Calculated properties

Calculations on substitutional Zr at the Sc site 2.6 Å below the Al/Sc-terminated Al3Sc(111) surface with rev-vdW-DF2 yield a Zr z-coordinate relative to the top atoms of the clean slab (positive towards vacuum) of -2.64 Å, a Zr offset from the lattice site of 0.05 Å, a Zr–Al nearest-neighbour distance of 2.85 Å, a net Bader charge of Zr of 0.73 e and a Δr_max (host atoms) of 0.04 Å.